* AlMg(10-10) surface (R-3m), 6.2 Å slab: MS2 (remark: doubtful) electronic DOS in a window of about ±0.2 eV centered on the Fermi energy 0.419 states/eV per atom
* CPV2 MAX phase(11-20) surface, 7.6 Å slab: WC electronic DOS in a window of about ±0.2 eV centered on the Fermi energy 0.830 states/eV per atom
* LiMg2Sn(010) surface (Cm), 10.0 Å slab: DFT-PBE electronic DOS in a window of about ±0.2 eV centered on the Fermi energy 0.359 states/eV per atom
* Sn(001) surface (Cmce), 9.7 Å slab: DFT-r2SCAN (remark: doubtful) electronic DOS in a window of about ±0.2 eV centered on the Fermi energy 0.507 states/eV per atom